First-principles data

| crystal | space group | case | method | nearest-neighbor distance averaged over all atoms [Å] | film thickness (nucleus to nucleus) [Å] | shortest interatomic distance d_min [Å] |
|---|---|---|---|---|---|---|
| hexagonal tungsten arsenide WAs | No. 186 | (10-10) facet, slab thickness = 7.9 Å | GGA-PBE | 2.524 | 5.349 | 2.470 |